Computed values

Cd2S3Se3Zn4 (P3m1, no. 156); DD-RSH-CAM; calculated band gap: 2.2 eV
Pd7V (I4/mmm, no. 139), under uniaxial strain of +2% in the [110] direction, other dimensions fixed; r2SCAN meta-GGA; calculated band gap: 0.0 eV
NbTa3W2 (P4/mmm, no. 123); HSE12; calculated band gap: 0.0 eV
NbO6Pb2Y (C2/m, no. 12); DFT-LDA; calculated band gap: 1.8 eV
P3Sb (R32, no. 155), using the AsP3 cell parameters; HSE06 hybrid DFT; calculated band gap: 0.0 eV
BiO4Sc (P2/c, no. 13); HSE06 hybrid DFT; calculated band gap: 2.8 eV
MgS2 (R-3m, no. 166); TASK; calculated band gap: 1.8 eV
Cl6Cs2RbRh (Fm-3m, no. 225), +1.5% [110]/[001] shear strain; DD-r²SCANH; calculated band gap: 5.5 eV
C3Ge2Zr (Imm2, no. 44); HSE06 hybrid DFT; calculated band gap: 1.6 eV
Ni2ScTi (P4/mmm, no. 123); rev-vdW-DF2+SOC; calculated band gap: 0.0 eV
CN5V6 (Amm2, no. 38); r2SCAN meta-GGA; calculated band gap: 0.0 eV
As2BaInS4 (I222, no. 23); r²SCAN+SOC; calculated band gap: 0.0 eV
Al4As4GaP (Imm2, no. 44), at 6 gigapascals; HSE06 hybrid DFT; calculated band gap: 2.0 eV
Al4AsInSb4 (R3m, no. 160); HSE06 hybrid DFT; calculated band gap: 0.5 eV
Cr6N (P-31m); PBEsol+DMFT; calculated band gap: 0.0 eV
Pt5Au (P4/mmm), +1.2% biaxial strain in the (001) plane; BEEF-vdW; calculated band gap: 0.0 eV